First-principles data

Calculations on an O atom (neighbours Ga at 1.83 Å (which has 4 O), Ga at 1.94 Å (5 O), Zn at 1.96 Å (4 O)) in a-InGaZnO (In:Ga:Zn = 1:1:4) (no defects, quench #2, broadening = 1 eV, energy calibrated to expt. ZnO peak) with LAK with a full core hole on r2SCAN geometries (remark: not checked against measurements; a learned potential made the glass) yield an O K-edge XAS peak cross-section (1st of 2 peaks) of 0.97 Mb and a cross section at the 2nd of 2 maxima in the O K-edge NEXAFS of 0.89 Mb.